LuNiAl2(110) surface (space group Cmcm), 11.1 Å thick film by DFT-LDA → DOS near EF (about ±0.2 eV) 0.623 states/eV per atom
Fe2Ir (space group C2/m), (100) surface, 16.7 Å film by BEEF-vdW → DOS near EF (about ±0.2 eV) 1.068 states/eV per atom, degree of spin polarisation around EF -5.94 %, largest atomic spin magnetic moment 2.940 μB
Cs2UBr6 (space group Fm-3m) by PBEsol+SOC (remark: doubtful) → DOS near EF (about ±0.2 eV) 0.708 states/eV per atom
NbAlC (space group P4/nmm) by r2SCAN meta-GGA → DOS near EF (about ±0.2 eV) 0.453 states/eV per atom
SrPtGa3(100) surface (space group I4mm), 8.7 Å thick film by HSE06 hybrid DFT → DOS near EF (about ±0.2 eV) 0.366 states/eV per atom
V5Cr4Zn(110) surface (space group P4/mmm), 4.1 Å thick film by HSE06 hybrid DFT → DOS near EF (about ±0.2 eV) 0.795 states/eV per atom
Ti2Ru (space group I4/mmm) by r²SCAN+rVV10 → DOS near EF (about ±0.2 eV) 0.955 states/eV per atom, Fermi velocity averaged over the Fermi surface 3.082 10⁵ m/s
Hf2Sn (space group I4/mmm), (001) surface, 14.4 Å film by DFT (PBEsol) → DOS near EF (about ±0.2 eV) 1.180 states/eV per atom